Calculated properties

Within r2SCAN+rVV10, initially unpassivated silver (100) surface with oxygen adsorbed to an areal density of 3.0 atoms/nm² (1.33 nm² cell) is found to have a mean Bader charge before the modification (surface Ag bonded to 1 O of the added atoms) of -0.02 e, a mean Bader charge after the modification (surface Ag bonded to 1 O of the added atoms) of 0.21 e, a mean length of the intact back bonds to Ag before the modification (surface Ag bonded to 1 O of the added atoms) of 2.870 Å and a mean length of the intact back bonds to Ag after the modification (surface Ag bonded to 1 O of the added atoms) of 2.881 Å.